First-principles data

MACE-MPA-0 (machine-learned potential) gives WMnAs (P4/nmm) a lowest optical phonon at the zone centre (negative if imaginary) of 44.10 cm⁻¹.